Q: What does DFT (PBEsol) give for Pd4Pt4SiGe3 (space group #107)?
A: The compression modulus is 189 GPa.

Task: estimate the TM result for a neutral N interstitial in Sc2HfIr9 (space group P4/mmm) (24-atom cell, from the pure elements) (remark: doubtful: it includes the strain energy of another functional's geometry).
Answer: energy of formation 0.8 eV

Task: estimate the DFT (PBEsol) result for gallium-site tin (site 2 of 4) in Ga4Al4As5Sb3 (space group #156) (1 in 12) (remark: doubtful).
Answer: total spin magnetic moment of the cell 0.249 Bohr magnetons and maximum local spin moment 0.038 Bohr magnetons

Task: estimate the B3LYP result for tellurium-site bismuth (site 3 of 3) in Hg5SSeTe3 (space group #8) (1 in 9) (remark: doubtful).
Answer: total spin magnetic moment of the cell 0.500 Bohr magnetons and maximum local spin moment 0.068 Bohr magnetons